First-principles data

| compound | case | theory | remark | base-10 logarithm of the per-site net rate in s⁻¹ at 150 °C, assuming no competing reactions | base-10 logarithm of the per-site net rate in s⁻¹ at 250 °C, assuming no competing reactions | base-10 logarithm of the per-site net rate in s⁻¹ at 350 °C, assuming no competing reactions |
|---|---|---|---|---|---|---|
| amorphous HfO2 with 6.7 OH/nm² | reaction O-H* + Hf(NMe2)4 → O-Hf(NMe2)3* + HNMe2 (Hf(NMe2)4 = tetrakis(dimethylamido)hafnium) at a full inhibitor layer of HCOOH (bound by HCOOH + OH* → CHO2* + H2O; 6.7 per nm²), less one molecule per cell,, 1.19 nm² periodic slab, gas held at 10 Pa | transition-state theory on HSE06-D3(BJ)//r²SCAN+rVV10 | not checked against measurements; a lower path may exist; an unconfirmed saddle; one patch of a glass that a learned potential made; other bonds change too; the inhibitors move aside, over an unknown barrier; with estimated vibrations | 3.8 | 2.0 | 0.6 |